Computed values

Formula & Symmetry & Case & Functional & Remark & Substitution energy E$_{sub}$ [eV] \\
\hline
HgZnS2 & I-42d & Li substituting for Zn, 1 in 8 & HSE06 & doubtful: it includes the strain energy of another functional's geometry & 0.94 \\